r2SCAN+rVV10 predicts that zincblende GaN with 33.3% Sc cation substitution (stress-free, one quasi-random Ga32Sc16N48 cell) has a volume per cation site of 24.56 Å³. r2SCAN+rVV10 predicts that Gd-doped tetragonal (P42/nmc) HfO₂ with Gd on 6.25% of cation sites and compensating vacancies on 1.56% of O sites (clamped to the polar phase's (111) plane at 0% biaxial strain, in its own lowest orientation, one quasi-random Hf30Gd2O63 cell) (remark: the tetragonal cell is distorted, and is tetragonal only on average) has a volume per cation site of 33.42 Å³ and a mean in-plane stress (positive if tensile) of 0.3 GPa. r2SCAN+rVV10 predicts that tetragonal (P42/nmc) Hf0.5Zr0.5O2 with Gd on 12.5% of the cation sites and compensating vacancies on 3.12% of the O sites (clamped to the polar phase's (111) plane at 0% biaxial strain, in its own lowest orientation, one quasi-random Hf14Zr14Gd4O62 cell) (remark: the tetragonal cell is distorted, and is tetragonal only on average; nearer to cubic than to tetragonal) has a volume per cation site of 34.06 Å³ and a mean in-plane stress (positive if tensile) of 1.9 GPa. r2SCAN+rVV10 predicts that polar orthorhombic (Pca21) ZrO2 with Sr on 6.25% of the cation sites and compensating vacancies on 3.12% of the O sites, with the dopants filling adjacent cation planes in turn, normal to the polar phase's c axis (stress-free, Zr30Sr2O62 cell, uniform polarization reversal with the polar and spacer layers swapping roles) has a volume per cation site (at the transition state) of 34.60 Å³ and a calculated band gap (at the transition state) of 3.64 eV. r2SCAN+rVV10 predicts that AlN with dual cation substitution by Ca (33.3%) and Ta (16.7%) in the layered-hexagonal (h-BN-type) phase, layers held planar (stress-free, one quasi-random Al24Ca16Ta8N48 cell) has a volume per cation site of 25.08 Å³ and a c/a ratio of 1.203. r2SCAN+rVV10 gives HfO₂ (polar orthorhombic Pca2₁) doped with Ni on 6.25% of the cation sublattice and charge-balanced by vacancies on 3.12% of O sites (stress-free, one quasi-random Hf30Ni2O62 cell, lowest unconstrained path found for polarization reversal in 32 formula units) (remark: an electronic state is unsure) a volume per cation site (at the transition state) of 33.24 Å³ and a calculated band gap (at the transition state) of 1.78 eV. r2SCAN+rVV10 gives polar orthorhombic (Pca21) ZrO₂ with Sn on 6.25% of the cation sites (stress-free, one quasi-random Zr30Sn2O64 cell, uniform polarization reversal with the polar and spacer layers swapping roles) (remark: another path to the same state is lower) a volume per cation site (at the transition state) of 36.20 Å³ and a calculated band gap (at the transition state) of 4.67 eV. r2SCAN+rVV10 predicts that vacancy-compensated Hf-doped GaN in the layered hexagonal phase, kept flat, with 18.8% Hf and 6.25% vacancies per cation site (stress-free, one quasi-random Ga36Hf9N48 cell) has a volume per cation site of 23.05 Å³ and a c/a ratio of 1.371. r2SCAN+rVV10 gives Sc-substituted wurtzite GaN (58.3% cation-site substitution) (stress-free, one quasi-random Sc28Ga20N48 cell, uniform polarization reversal through the layered hexagonal structure) a volume per cation site (at the transition state) of 24.59 Å³, a c/a ratio (at the transition state) of 1.267 and a calculated band gap (at the transition state) of 1.70 eV. r2SCAN+rVV10 gives ZrO₂ (polar orthorhombic Pca2₁) doped with Sc on 6.25% of the cation sublattice and charge-balanced by vacancies on 1.56% of O sites ((001) film at -2% biaxial strain, one quasi-random Zr30Sc2O63 cell, uniform polarization reversal with the polar and spacer layers swapping roles) a volume per cation site (at the transition state) of 32.96 Å³ and a calculated band gap (at the transition state) of 4.16 eV. r2SCAN+rVV10 gives Lu-doped tetragonal (P42/nmc) Hf₀.₅Zr₀.₅O₂ with Lu on 6.25% of cation sites and compensating vacancies on 1.56% of O sites (clamped to the polar phase's (001) plane at +2% biaxial strain, in its own lowest orientation, one quasi-random Hf15Zr15Lu2O63 cell) (remark: the tetragonal cell is distorted, and is tetragonal only on average) a volume per cation site of 35.10 Å³ and a mean in-plane stress (positive if tensile) of 0.0 GPa. r2SCAN+rVV10 predicts that the tetragonal polymorph of Hf₀.₅Zr₀.₅O₂ (P42/nmc) with 12.5% of its cation sites taken by Y and 12.5% by Ta (stress-free, one quasi-random Hf12Zr12Y4Ta4O64 cell) has a volume per cation site of 33.72 Å³. r2SCAN+rVV10 predicts that lanthanum- and fluorine-doped Hf₀.₅Zr₀.₅O₂ in the nonpolar Pbcn o-phase (12.5% of cation sites and 6.25% of anion sites, respectively) (stress-free, one quasi-random Hf14Zr14La4O60F4 cell) has a volume per cation site of 36.77 Å³. r2SCAN+rVV10 gives polar orthorhombic (Pca21) ZrO2 with Ga on 3.12% of the cation sites and Ta on 3.12% of the cation sites (stress-free, one quasi-random Zr30GaTaO64 cell, uniform polarization reversal through the tetragonal structure) a volume per cation site (at the transition state) of 33.88 Å³ and a calculated band gap (at the transition state) of 4.33 eV. r2SCAN+rVV10 gives In-substituted wurtzite Al₀.₈₃Sc₀.₁₇N (2.08% cation-site substitution) (stress-free, one quasi-random Al39Sc8InN48 cell, lowest unconstrained path found for polarization reversal in 48 formula units) a volume per cation site (at the transition state) of 22.36 Å³, a c/a ratio (at the transition state) of 1.570 and a calculated band gap (at the transition state) of 3.59 eV. r2SCAN+rVV10 gives Al-doped tetragonal (P42/nmc) HfO₂ with Al on 12.5% of cation sites and compensating vacancies on 3.12% of O sites (clamped to the polar phase's (111) plane at +2% biaxial strain, in its own lowest orientation, one quasi-random Hf28Al4O62 cell) (remark: the tetragonal cell is distorted, and is tetragonal only on average) a volume per cation site of 33.37 Å³ and a mean in-plane stress (positive if tensile) of 2.3 GPa.